Simulation summary

We ran r2SCAN on La2NiPtP2 (P-6m2) and found that its ρ × λ (worst axis) is 60.5 ×10⁻¹⁶ Ω m².
We ran r2SCAN on Ce3Y2ThS6 (C2/m) and found that its ρ × λ (worst axis) is 21.8 ×10⁻¹⁶ Ω m².
When ordered Zr1.5Ti0.5Cu (P4mm) is calculated with r2SCAN, the ρ × λ (worst axis) is 33.6 ×10⁻¹⁶ Ω m².
We ran r2SCAN on Mg5PdAu2Sn2 (P4/mbm) and found that its ρ × λ (worst axis) is 19.1 ×10⁻¹⁶ Ω m².
When Y2Ga3Si2 (C2/m) is calculated with r2SCAN, the ρ × λ (worst axis) is 22.0 ×10⁻¹⁶ Ω m².
We ran r2SCAN on Li3Au3In2 (R3m) and found that its ρ × λ (worst axis) is 15.9 ×10⁻¹⁶ Ω m².
When La2Ag3ZnSn4 (P-4m2) is calculated with r2SCAN, the ρ × λ (worst axis) is 84.7 ×10⁻¹⁶ Ω m².
We ran r2SCAN on Mo2N (I41/amd) and found that its ρ × λ (worst axis) is 8.96 ×10⁻¹⁶ Ω m².